First-principles data

When the Se1 Te2 Zn3(1 3 -3) surface (Cc, #9) is calculated with r2SCAN+rVV10, the γ_surf is 0.46 J/m^2.